Calculated properties

Crystal; Space group; Functional; Unit-cell parameter a [Å]; Cell parameter along the b axis [Å]; Lattice parameter c [Å]; Theoretical density [g cm⁻³]; Mean nearest-neighbour distance [Å]; Average layer-to-layer distance [Å]
ZrGeSeTe3; Cmc21; HSE06+D3; 3.927; 17.18; 10.41; 5.917; 2.631; 8.589